First-principles data

| formula | case | method | remark | no. of gauche bonds in tails [per cell] | average number of bonds to the surface [per molecule] | average O(molecule)–Cu(surface) bond distance [Å] |
|---|---|---|---|---|---|---|
| bare Cu(111) | ordered monolayer of the phosphonic acid C8H19O3P (R-PO(OH)2 → RPO3* + H2, R = octyl), 5.21 molecules per nm², 2 per cell | rev-vdW-DF2 | includes a rearrangement of the surface | 0 | 5 | 2.03 |